Calculated properties

When gaseous Si(NCO)2 (name: bis(isocyanato)silicon) is calculated with ωB97M-V//ωB97X-D3(BJ), the Si-centred 3p character of the orbital holding the additional electron in the structurally relaxed anion is 84 %, the C-centred 2p character of the orbital holding the additional electron in the structurally relaxed anion is 7 %, the O-centred 2p character of the orbital holding the additional electron in the structurally relaxed anion is 6 % and the rms radius of the added electron's orbital at the anion equilibrium geometry is 2.2 angstrom.

When gaseous SiHMe2 (name: hydridodimethylsilicon) is calculated with ωB97M-V//ωB97X-D3(BJ), the Si-centred 3p character of the orbital holding the additional electron in the structurally relaxed anion is 65 %, the Si-centred 3s character of the orbital holding the additional electron in the structurally relaxed anion is 19 %, the H-centred 1s character of the orbital holding the additional electron in the structurally relaxed anion is 8 %, the C-centred 2p character of the orbital holding the additional electron in the structurally relaxed anion is 4 % and the rms radius of the added electron's orbital at the anion equilibrium geometry is 1.9 angstrom.

We ran ωB97M-V//ωB97X-D3(BJ) on gaseous SiHMe (name: hydrido(methyl)silicon) and found that its Si-centred 3p character of the orbital holding the additional electron in the structurally relaxed anion is 96 % and its rms radius of the added electron's orbital at the anion equilibrium geometry is 2.1 angstrom.

When gaseous SiH2(NiPr2) (name: (diisopropylamido)dihydridosilicon) is calculated with ωB97M-V//ωB97X-D3(BJ), the Si-centred 3p character of the orbital holding the additional electron in the structurally relaxed anion is 68 %, the Si-centred 3s character of the orbital holding the additional electron in the structurally relaxed anion is 18 %, the H-centred 1s character of the orbital holding the additional electron in the structurally relaxed anion is 7 % and the rms radius of the added electron's orbital at the anion equilibrium geometry is 1.8 angstrom.

When gaseous Te(SiMe3)2 (name: bis(trimethylsilyl)tellurium) is calculated with ωB97M-V//ωB97X-D3(BJ) (remark: the ion is at best metastable), the Si-centred 3p character of the orbital holding the additional electron in the structurally relaxed anion is 34 %, the Te-centred 5p character of the orbital holding the additional electron in the structurally relaxed anion is 31 %, the Si-centred 3s character of the orbital holding the additional electron in the structurally relaxed anion is 16 %, the H-centred 1s character of the orbital holding the additional electron in the structurally relaxed anion is 6 %, the C-centred 2p character of the orbital holding the additional electron in the structurally relaxed anion is 6 % and the fraction of the excess-electron orbital not spanned by the occupied free-atom shells at the anion equilibrium geometry is 5 %.

When gaseous SiF3(NEt2) (name: (diethylamino)trifluorosilane) is calculated with ωB97M-V//ωB97X-D3(BJ) (remark: the ion is at best metastable), the Si-centred 3p character of the orbital holding the additional electron in the structurally relaxed anion is 36 %, the Si-centred 3s character of the orbital holding the additional electron in the structurally relaxed anion is 28 %, the F-centred 2p character of the orbital holding the additional electron in the structurally relaxed anion is 17 %, the N-centred 2p character of the orbital holding the additional electron in the structurally relaxed anion is 5 %, the fraction of the excess-electron orbital not spanned by the occupied free-atom shells at the anion equilibrium geometry is 9 % and the rms radius of the added electron's orbital at the anion equilibrium geometry is 1.9 angstrom.

We ran ωB97M-V//ωB97X-D3(BJ) on gaseous SiH(NSi2H6) (name: (disilylamido)hydridosilicon) and found that its Si-centred 3p character of the orbital holding the additional electron in the structurally relaxed anion is 91 %, its N-centred 2p character of the orbital holding the additional electron in the structurally relaxed anion is 6 % and its rms radius of the added electron's orbital at the anion equilibrium geometry is 2.1 angstrom.

When gaseous SiCl (name: chlorosilylidyne radical) is calculated with ωB97M-V//ωB97X-D3(BJ), the Si-centred 3p character of the orbital holding the additional electron in the structurally relaxed anion is 92 %, the Cl-centred 3p character of the orbital holding the additional electron in the structurally relaxed anion is 7 % and the rms radius of the added electron's orbital at the anion equilibrium geometry is 2.0 angstrom.